* HfZrO4 (space group Pc), Ga on Hf's site next to Si on Hf's site, polar orthorhombic phase, Hf and Zr in alternate (001) planes, charge 0, spin 1/2, about C1 symmetry, nucleus: O with 1 Ga at 1.89 Å, 1 Zr at 2.15 Å and 1 Hf at 2.22 Å, 2.99 Å from the atom with the most spin: HSE06 (remark: a lower, rearranged state exists) ¹⁷O Fermi contact term -3.29 MHz, ¹⁷O anisotropic HFCC A_aniso (A∥ = A_iso + 2A_aniso) -3.02 MHz, oxygen-17 quadrupole coupling constant (QCC) -4.02 MHz, nuclear quadrupole coupling asymmetry η 0.68, Voronoi spin population of the atom 0.016 electrons, atomic s spin population ρs (PAW sphere) 0.001 electrons
* orthorhombic HfO2 (hafnium dioxide) (space group Pca21), Mg atom occupying a Hf lattice site, charge -1, spin 1/2, about C1 symmetry, nucleus: O with 2 Hf at 1.99 to 2.07 Å and 1 Mg at 2.15 Å, 2.67 Å from the atom with the most spin: PBEsol on HSE06 geometries (remark: this charge is never the stable one; the electron may be partly the host's own) ¹⁷O Fermi contact term -5.78 MHz, ¹⁷O anisotropic HFCC A_aniso (A∥ = A_iso + 2A_aniso) -14.3 MHz, oxygen-17 quadrupole coupling constant (QCC) -0.32 MHz, Voronoi spin population of the atom 0.092 electrons
* alpha-aluminium oxide (space group R-3c), Hf-Hf pair (Hf_Al–Hf_Al), charge 0, spin 1, about Ci symmetry, nucleus: O with 3 Al at 1.84 to 2.11 Å and 1 Hf at 2.11 Å, 2.11 Å from the atom with the most spin, mean of 2 alike: DD-PBE0 on HSE06 geometries (remark: the ground state is unsure) ¹⁷O Fermi contact term -1.80 MHz, ¹⁷O anisotropic HFCC A_aniso (A∥ = A_iso + 2A_aniso) -2.21 MHz, oxygen-17 quadrupole coupling constant (QCC) 2.69 MHz, Voronoi spin population of the atom 0.053 electrons
* wurtzite ZnO (space group P63mc), S on O's site next to S on O's site, charge +1, spin 1/2, about Cs symmetry, nucleus: O with 4 Zn at 1.93 to 1.99 Å, 3.36 Å from the atom with the most spin, mean of 2 alike: PBEsol on HSE06 geometries (remark: this charge is never the stable one) ¹⁷O Fermi contact term -5.55 MHz, ¹⁷O anisotropic HFCC A_aniso (A∥ = A_iso + 2A_aniso) -6.93 MHz, oxygen-17 quadrupole coupling constant (QCC) -0.56 MHz, Voronoi spin population of the atom 0.043 electrons